Computed values

[DFT (PBEsol)] La2AgSn2 [P4/mbm]: c33 = 112.1 GPa, c44 = 53.30 GPa, Voigt-Reuss-Hill Poisson ratio ν_VRH = 0.304
[DFT (PBEsol)] SrIn8 [I4/mmm]: c33 = 54.24 GPa, c44 = 16.00 GPa, Voigt-Reuss-Hill Poisson ratio ν_VRH = 0.354, longitudinal wave speed c_L in a polycrystal = 2.880 km s⁻¹, v_t (polycrystal) = 1.371 km s⁻¹, Debye temperature derived from elastic moduli = 153.8 K
[DFT (PBEsol)] Ca4Pt3 [R-3m]: c33 = 91.82 GPa, c44 = 30.03 GPa, Voigt-Reuss-Hill Poisson ratio ν_VRH = 0.305, longitudinal wave speed c_L in a polycrystal = 3.558 km s⁻¹, v_t (polycrystal) = 1.885 km s⁻¹, Debye temperature derived from elastic moduli = 220.3 K
[HISS] Sc5Ti3N8 [R-3m]: c33 = 551.9 GPa, c44 = 204.7 GPa, Voigt-Reuss-Hill Poisson ratio ν_VRH = 0.188
[LDA+U] MnS2O6F2 [P-3]: c33 = 53.64 GPa, c44 = 21.80 GPa, Voigt-Reuss-Hill Poisson ratio ν_VRH = 0.272
[DFT (r2SCAN)] Pd6InSb [P-6m2]: c33 = 254.9 GPa, c44 = 24.47 GPa, Voigt-Reuss-Hill Poisson ratio ν_VRH = 0.383, longitudinal wave speed c_L in a polycrystal = 4.389 km s⁻¹, v_t (polycrystal) = 1.913 km s⁻¹, Debye temperature derived from elastic moduli = 255.0 K
[DFT (PBEsol)] MgTl2SiSe4 [I-42m]: c33 = 80.13 GPa, c44 = 10.83 GPa, highest phonon frequency at q = 0 for the cell used in the calculation = 403.7 cm-1, Voigt-Reuss-Hill Poisson ratio ν_VRH = 0.317, longitudinal wave speed c_L in a polycrystal = 2.785 km s⁻¹, v_t (polycrystal) = 1.442 km s⁻¹
[DFT-LDA] MgHgPbSiP4 [I-4]: c33 = 102.0 GPa, c44 = 37.24 GPa, highest phonon frequency at q = 0 for the cell used in the calculation = 470.6 cm-1, Voigt-Reuss-Hill Poisson ratio ν_VRH = 0.321, longitudinal wave speed c_L in a polycrystal = 4.599 km s⁻¹, v_t (polycrystal) = 2.364 km s⁻¹
[DFT (PBEsol)] Sc4NiCu2Ga [R-3m]: c33 = 182.7 GPa, c44 = 42.56 GPa, Voigt-Reuss-Hill Poisson ratio ν_VRH = 0.311, longitudinal wave speed c_L in a polycrystal = 5.393 km s⁻¹, v_t (polycrystal) = 2.825 km s⁻¹, Debye temperature derived from elastic moduli = 368.8 K
[DFT (PBEsol)] Sc4SnBiN2 [P-6m2]: c33 = 207.5 GPa, c44 = 60.61 GPa, Voigt-Reuss-Hill Poisson ratio ν_VRH = 0.250, longitudinal wave speed c_L in a polycrystal = 5.539 km s⁻¹, v_t (polycrystal) = 3.199 km s⁻¹, Debye temperature derived from elastic moduli = 412.0 K
[DFT (PBEsol)] TiTa2NbMo4 [R-3m]: c33 = 295.3 GPa, c44 = 76.96 GPa, Voigt-Reuss-Hill Poisson ratio ν_VRH = 0.375, longitudinal wave speed c_L in a polycrystal = 5.199 km s⁻¹, v_t (polycrystal) = 2.328 km s⁻¹, Debye temperature derived from elastic moduli = 309.9 K
[DFT (PBEsol)] In7P2As2Sb3 [R3m]: c33 = 95.87 GPa, c44 = 21.06 GPa, Voigt-Reuss-Hill Poisson ratio ν_VRH = 0.302, Vickers hardness predicted by an empirical model = 3.513 GPa
[rVV10] SnTe2 [P4_2/nmc] (remark: doubtful: it relaxed to a cell whose proportions differ from the given one's by over 8%): c33 = 31.42 GPa, c44 = 6.55 GPa, Voigt-Reuss-Hill Poisson ratio ν_VRH = 0.383
[DFT (PBEsol)] Fr2HCl [R-3m]: c33 = 17.91 GPa, c44 = 9.82 GPa, Voigt-Reuss-Hill Poisson ratio ν_VRH = 0.256, longitudinal wave speed c_L in a polycrystal = 1.916 km s⁻¹, v_t (polycrystal) = 1.097 km s⁻¹, Debye temperature derived from elastic moduli = 107.9 K
[DFT (PBEsol)] Zr6CO2 [P-31m]: c33 = 288.3 GPa, c44 = 59.80 GPa, Voigt-Reuss-Hill Poisson ratio ν_VRH = 0.320, longitudinal wave speed c_L in a polycrystal = 6.176 km s⁻¹, v_t (polycrystal) = 3.175 km s⁻¹, Debye temperature derived from elastic moduli = 421.9 K
[DFT (r2SCAN)] Mg2GeO4 [P-3m1]: c33 = 343.4 GPa, c44 = 69.32 GPa, Voigt-Reuss-Hill Poisson ratio ν_VRH = 0.260, longitudinal wave speed c_L in a polycrystal = 7.258 km s⁻¹, v_t (polycrystal) = 4.136 km s⁻¹, Debye temperature derived from elastic moduli = 615.7 K; vs measured: Mg2GeO4 (olivine structure, Pnma): longitudinal speed of sound 7.31 km/s (polycrystal, bulk density 4.038 g/cm3), transverse speed of sound 4.16 km/s (polycrystal, bulk density 4.038 g/cm3)
[PBEsol+D3(BJ)] BaGa4Al3 [P4/mmm]: c33 = 138.1 GPa, c44 = 46.72 GPa, Voigt-Reuss-Hill Poisson ratio ν_VRH = 0.248
[rVV10] Zr3TaS8 [R-3m]: c33 = 43.96 GPa, c44 = 5.28 GPa, Voigt-Reuss-Hill Poisson ratio ν_VRH = 0.289
[DFT (PBEsol)] MgTi2Ga2 [P4/mbm]: c33 = 145.6 GPa, c44 = 109.3 GPa, Voigt-Reuss-Hill Poisson ratio ν_VRH = 0.215, longitudinal wave speed c_L in a polycrystal = 6.263 km s⁻¹, v_t (polycrystal) = 3.775 km s⁻¹, Debye temperature derived from elastic moduli = 487.8 K
[rVV10] HfZrSnS6 [R3]: c33 = 37.41 GPa, c44 = 8.42 GPa, Voigt-Reuss-Hill Poisson ratio ν_VRH = 0.268
[DFT (PBEsol)] ZrPd4Al3 [R-3m]: c33 = 139.6 GPa, c44 = 49.41 GPa, Voigt-Reuss-Hill Poisson ratio ν_VRH = 0.376, longitudinal wave speed c_L in a polycrystal = 5.015 km s⁻¹, v_t (polycrystal) = 2.236 km s⁻¹, Debye temperature derived from elastic moduli = 302.3 K
[hybrid DFT (HSE06)] Hf2RhAl3 [R-3m]: c33 = 302.6 GPa, c44 = 102.6 GPa, Voigt-Reuss-Hill Poisson ratio ν_VRH = 0.233
[DFT (PBEsol)] ZrNbAlC [P-6m2]: c33 = 263.1 GPa, c44 = 117.0 GPa, Voigt-Reuss-Hill Poisson ratio ν_VRH = 0.233, longitudinal wave speed c_L in a polycrystal = 7.066 km s⁻¹, v_t (polycrystal) = 4.171 km s⁻¹, Debye temperature derived from elastic moduli = 551.9 K
[DFT (r2SCAN)] Ag2HgSiS4 [I-42m]: c33 = 79.61 GPa, c44 = 18.87 GPa, Voigt-Reuss-Hill Poisson ratio ν_VRH = 0.380, longitudinal wave speed c_L in a polycrystal = 4.005 km s⁻¹, v_t (polycrystal) = 1.761 km s⁻¹, Debye temperature derived from elastic moduli = 210.0 K